DFT results

| Crystal | Space group | System | Theory | Calculated band gap E$_g$ [eV] | measured |
|---|---|---|---|---|---|
| Sr$_8$CuN$_4$ | R$\bar{3}$m, no. 166 | - | DFT-r2SCAN | 0.00 | - |
| Ru$_2$B$_3$ | P6$_3$/mmc, no. 194 | sheared by +3.38% between the [11$\bar{2}$0] and [0001] axes | PBEsol+DMFT | 0.00 | - |
| anti-CdI2-type Ti$_2$O | - | -0.5% axial strain in the [0001] direction | GFN1-xTB (tight binding) | 0.00 | - |
| Cr$_2$O$_3$ | Immm, no. 71 | 120° spin-spiral state | DFT-r2SCAN | 1.76 | Cr2O3 (eskolaite, R-3c): band gap = 3.5 eV |
| Zr$_4$N | Pm$\bar{3}$m, no. 221 | - | DFT-HSE06 | 0.00 | - |
| Pb$_5$S$_2$I$_6$ | C2/m, no. 12 | - | r2SCAN+rVV10 | 2.08 | optical gap = 2.0 eV (single crystal, 298 K, approximate value, reflectance) |
| Li$_2$MgSiS$_4$ | I$\bar{4}$, no. 82 | (001) biaxial strain, ε = -2% | B1WC | 4.54 | - |
| FePt$_6$Pd | Pmm2, no. 25 | at the lattice parameters of FeCo$_6$Pd | PBEsol+DMFT | 0.00 | - |
| GdScCu$_4$ | Pnnm, no. 58 | - | DFT-HSE06 | 0.00 | - |
| CsK$_2$RhO$_2$ | I4/mmm, no. 139 | - | mBJ | 2.14 | - |
| HfNbS3Te | P3m1 | -0.75% uniaxial strain along [1-100] | DFT-HSE06 | 0.00 | - |
| V$_6$NiSn | Pm$\bar{3}$, no. 200 | - | DFT-r2SCAN | 0.00 | - |